Calculated properties

According to r2SCAN+rVV10, an isolated slab with 12 metal-atom layers built from bulk ferroelectric Pca21 ZrO₂ in the (001) orientation (P_s along c, 1×2 surface mesh, O²⁻ added to and removed from the positive and negative faces respectively, 1 each per 53 Å² cell) (remark: not checked against measurements) has an average bond length d_avg of O coordinated to 2 metal atoms at the surface with negative polarization charge of 2.01 angstrom, an avg. O Bader charge (bound to 2 cations, negative polar face) of -1.25 e, an average bond length d_avg of O coordinated to 3 metal atoms at the surface with negative polarization charge of 2.17 angstrom, an avg. O Bader charge (bound to 3 cations, negative polar face) of -1.34 e, an average bond length d_avg of O coordinated to 4 metal atoms at the surface with negative polarization charge of 2.23 angstrom and an avg. O Bader charge (bound to 4 cations, negative polar face) of -1.39 e.

At the r2SCAN+rVV10 level, an isolated slab with 5 metal-atom layers built from bulk ferroelectric Pca21 HfO₂ in the (111) orientation (ε_biaxial = -1.5%, bare slab, polar axis ∥ [001]) (remark: not checked against measurements) shows an average bond length d_avg of O coordinated to 2 metal atoms at the surface with negative polarization charge of 1.98 angstrom, an avg. O Bader charge (bound to 2 cations, negative polar face) of -1.25 e, an average bond length d_avg of O coordinated to 3 metal atoms at the surface with negative polarization charge of 2.11 angstrom, an avg. O Bader charge (bound to 3 cations, negative polar face) of -1.33 e, an average bond length d_avg of O coordinated to 4 metal atoms at the surface with negative polarization charge of 2.18 angstrom and an avg. O Bader charge (bound to 4 cations, negative polar face) of -1.33 e.

At the r2SCAN+rVV10 level, a free-standing Hf₀.₅Zr₀.₅O₂ slab (parent phase: tetragonal P42/nmc, orientation: (100), cation layers: 8) (orientation given for a 3.6 Å × 3.6 Å × 5.2 Å cell, alternating hafnium and zirconium planes, biaxial strain ε = -3%, bare surfaces) (remark: not checked against measurements; the film left that phase as it relaxed, and what it became depends on the search) shows an average M–O_2c bond length at the higher-vacuum-level surface of 2.03 angstrom, a mean Bader charge on O atoms coordinated to 2 cations on the higher-vacuum-level face of -1.24 e, an average M–O_3c bond length at the higher-vacuum-level surface of 2.13 angstrom and a mean Bader charge on O atoms coordinated to 3 cations on the higher-vacuum-level face of -1.30 e.